Simulation summary

We ran r2SCAN+D4 on the calcium aluminum selenide Ca₂Al₂Se₅ (Ima2) (remark: doubtful) and found that its direction-averaged hole mass m_h (harmonic mean) is 0.548 m0.
When intermetallic Ag₄CuAl₅ (P6̄m2) is calculated with vdW-DF-C09, the average volume per atom is 15.9 A^3/atom.
We ran DFT-PBEsol on the lanthanum cobalt germanide LaCo₂Ge₂ (I4/mmm) and found that its ρ_ph(300 K) in the ab plane is 30.11 μΩ cm, its phonon-induced electrical resistivity in the c direction at 300 K is 12.38 μΩ cm, its electron-phonon coupling constant λ is 0.241 and its average distance an electron travels between collisions at 300 K is 7.258 nm.
We ran LDA+SOC on SnNbS₂Se₂ (P6̄m2) (at a pressure of 0.5 GPa) and found that its mean density of states in a window of roughly ±0.2 eV centred on E_F is 0.580 states/eV per atom.